Compound	Space group	Functional	Remark	Heat of formation [eV/atom]
Cs2SnSe3	Cmcm	LDA	doubtful: it includes the strain energy of another functional's geometry	-0.9
AgZnSO4F	C2/c	PBEsol	-	-1.4